Compound	Space group	System	Theory	Formation energy [eV/atom]	experiment
Cd1 Hg1 O2	C2/m, No. 12	-	DFT-r2SCAN	-0.85	-
thorium germanate	I4$_{1}$/a, No. 88	-	r2SCAN+rVV10	-3.08	-
LuAg4	I4/m	-	DFT-r2SCAN	-0.20	-
NaBa7Sr8(O2)16	P1	-	r2SCAN0	-1.96	-
MgGa2Al	Pnma	-	DFT-PBEsol	-0.08	-
HoNiHg	Cmcm	-	DFT-r2SCAN	-0.51	-
Ga2Ge2O7	P21/c	-	DFT-HSE06	-1.78	-
Cu1 Ge1 La3 S7	P6$_{3}$, No. 173	-	DFT-r2SCAN	-1.81	-
O12 Os1 Sc6	R-3, No. 148	-	DFT-r2SCAN	-3.27	-
Ag1 Rh1 S2	P2$_{1}$/m, No. 11	-	r2SCANh	-0.54	-
calcium orthovanadate	P-1, No. 2	spin polarization neglected	DFT-r2SCAN	-3.09	Ca3V2O8 (R3c): formation enthalpy -3782.5 kJ/mol (298 K)
Ca1 Pt1	R-3m, No. 166	-	r2SCAN+rVV10	-0.67	-